r2SCAN+U predicts that FeBa3Sb2O9 in C2/m, No. 12 has a Ba 5d partial density of states at the Fermi level per eV per Ba atom of 0.003, a Fe 3d partial density of states at the Fermi level per eV per Fe atom of 0.94, a Sb 5s partial density of states at the Fermi level per eV per Sb atom of 0.009, a Sb 5p partial density of states at the Fermi level per eV per Sb atom of 0.004 and an O 2p partial density of states at the Fermi level per eV per O atom of 0.020.
r²SCAN predicts that ErCu2Si2 in I4/mmm has an Er 5d partial density of states at the Fermi level per eV per Er atom of 0.36, a Cu 3d partial density of states at the Fermi level per eV per Cu atom of 0.077 and a Si 3p partial density of states at the Fermi level per eV per Si atom of 0.21.
r²SCAN gives InCoY3 in P-1, No. 2 an Y 4d partial density of states at the Fermi level per eV per Y atom of 0.59, a Co 3d partial density of states at the Fermi level per eV per Co atom of 0.46, an In 5s partial density of states at the Fermi level per eV per In atom of 0.025 and an In 5p partial density of states at the Fermi level per eV per In atom of 0.43.
r²SCAN predicts that Tl2Cu2CrSe4 in C2/m has a Tl 6s partial density of states at the Fermi level per eV per Tl atom of 0.061, a Tl 6p partial density of states at the Fermi level per eV per Tl atom of 0.044, a Cu 3d partial density of states at the Fermi level per eV per Cu atom of 0.42, a Cr 3d partial density of states at the Fermi level per eV per Cr atom of 0.12 and a Se 4p partial density of states at the Fermi level per eV per Se atom of 0.50.